| Compound | Case | Method | Remark | Charge state with minimum formation energy at the Al$_{0.25}$Ga$_{0.75}$N VBM [e] | Lowest-energy charge state with the Fermi level at the Al$_{0.25}$Ga$_{0.75}$N CBM [e] |
|---|---|---|---|---|---|
| V_N near the Al$_2$O$_3$/Al$_{0.25}$Ga$_{0.75}$N(0001) interface | d = 6.1 Å from interface 2 into Al$_{0.25}$Ga$_{0.75}$N, (000$\bar{1}$) N-face of Al$_{0.25}$Ga$_{0.75}$N abutting Al$_2$O$_3$, NN: 4 Ga | HSE06 | one site in one model; shallow levels aren't counted | 3 | -1 |
| Ge-substituted Al dangling bond (three N back-bonds) near the Si$_3$N$_4$/polar Al$_{0.25}$Ga$_{0.75}$N interface | 0.7 Å inside Al$_{0.25}$Ga$_{0.75}$N from interface 1, where its (0001) metal face meets Si$_3$N$_4$ | HISS | one site in one model; shallow levels aren't counted; the defect moves or rebonds away from this site | 2 | 0.00 |
| Mg_Ga substituent at a Ga dangling-bond site with three N back-bonds near the SiO$_2$/polar-Al$_{0.25}$Ga$_{0.75}$N interfaces | 0.6 Å inside Al$_{0.25}$Ga$_{0.75}$N from interface 1, where its (0001) metal face meets SiO$_2$ | HISS | one site in one model; shallow levels aren't counted; includes a wider rearrangement of the stack; a broken-symmetry spin state; its depth differs with its charge | 2 | 0.00 |